Calculated properties

LDA run on tetragonal CaCoSi (P4/nmm) finished: average DOS within approximately ±0.2 eV of the Fermi level = 0.597 states/eV per atom
r2SCAN+D4 run on monoclinic LaGa3 (C2/m), (0 0 1) face, 20.8 Å film finished: average DOS within approximately ±0.2 eV of the Fermi level = 0.270 states/eV per atom
r²SCAN run on ScMnSi, film with its surfaces parallel to the (100) planes, about 8 Å thick (on the ordered crystal's own axes) finished: average DOS within approximately ±0.2 eV of the Fermi level = 0.590 states/eV per atom, spin polarisation near the Fermi level = -11.79 %, max. atomic spin moment ms = 3.643 Bohr magnetons
r²SCAN run on tetragonal Au4Cu4In (I4/m), (1 0 0) face, 16.1 Å film (remark: doubtful) finished: average DOS within approximately ±0.2 eV of the Fermi level = 0.323 states/eV per atom